First-principles data

formula & case & theory & farthest excursion of the struck atom (after a recoil of 11.9 eV) [Å] & farthest excursion of the struck atom (after a recoil of 14.3 eV) [Å] & farthest excursion of the struck atom (after a recoil of 17.2 eV) [Å] & farthest excursion of the struck atom (after a recoil of 20.6 eV) [Å] & farthest excursion of the struck atom (after a recoil of 24.8 eV) [Å] & farthest excursion of the struck atom (after a recoil of 29.7 eV) [Å] \\
\hline
AlF3 & primary Al recoil, α-AlF3, 6 F neighbours, 176-atom supercell at 0 K, PKA direction [1 -0.81 -0.19 0.09], 38° from the closest bond direction, impact parameter 1.0 Å with the F atom 3.4 Å ahead & r2SCAN molecular dynamics & 1.26 & 1.52 & 1.79 & 2.03 & 2.65 & 3.01 \\